DFT results

compound & case & method & remark & log10 of the net rate per site in s⁻¹ at 150 °C, for this reaction in the absence of competing ones & log10 of the net rate per site in s⁻¹ at 250 °C, for this reaction in the absence of competing ones & log10 of the net rate per site in s⁻¹ at 350 °C, for this reaction in the absence of competing ones & log10 of the net rate per site in s⁻¹ at 450 °C, for this reaction in the absence of competing ones \\
\hline
amorphous SiO2 with 4.1 OH per nm² & reaction O-H* + PH2(tBu) → O-PH(tBu)* + H2 (PH2(tBu) = (tert-butyl)phosphine), 1.45 nm² cell, gas at 10 Pa & transition-state theory on rev-vdW-DF2//r²SCAN+rVV10 & this method missed its lab check on sticking probabilities; one patch of a glass that a learned potential made; the slab has a lower form; with estimated vibrations & -23.7 & -19.4 & -16.5 & -14.4 \\